compound; space group; system; functional; net magnetic moment μ [μB/atom]
TiNi2Pb; #225; in the unit cell of TiNi2Sn; PBEsol; 0.0
half-Heusler GdPdSb; -; -; r2SCAN+SOC; 2.3